DFT results

Formula & Case & Method & Remark & Result \\
\hline
4H-silicon carbide & substitutional vanadium on the Si site complexed with interstitial C, 4H polytype, charge +1, spin 1, on the quasi-cubic site of Si, about C3v symmetry, nucleus: V with 5 C at 1.75 to 2.24 Å and 3 Si at 2.58 Å, part of the defect and with the most spin & HSE & not checked against measurements; the ground state is unsure & quadrupole coupling constant e²qQ/h for ⁵¹V 8.01 MHz; nuclear quadrupole coupling asymmetry η 0.00 \\
sinoite (disilicon dinitride oxide) & substitutional vanadium on the Si site, charge -2, spin 3/2, about C1 symmetry, nucleus: V with 1 O at 1.92 Å and 3 N at 2.04 to 2.05 Å, part of the defect and with the most spin & PBEsol on HSE06 geometries & not checked against measurements & quadrupole coupling constant e²qQ/h for ⁵¹V 7.17 MHz \\